Q: What does HSE06 on r²SCAN geometries give for an O atom (bonded to 3 In and 1 Zn; 3.60 Å from the defect) at interstitial H (charge -1; as a hydroxyl; nearest metals Zn at 2.5 Å, Zn at 2.6 Å, In at 2.7 Å, In at 2.8 Å and In at 2.9 Å) in amorphous oxide of In and Zn in the atomic ratio 2:1 (remark: such values missed their lab check; a learned potential made the glass; metals trap two of the electrons, and in HSE06 such forms are almost never as stable as charge +1; includes a lasting rearrangement of the glass)?
A: The C_Q (e²qQ/h) of ¹⁷O is 2.41 MHz.

Task: estimate the r²SCAN with semicore states result for an O atom (bonded to 2 In and 1 Ga at 1.87 to 2.37 Å) in a-In–Ga–Zn–O with cation ratio In:Ga:Zn = 3:2:1 (defect-free, quenched sample 6) (remark: such values missed their lab check; a learned potential made the glass).
Answer: C_Q (e²qQ/h) of ¹⁷O 4.12 MHz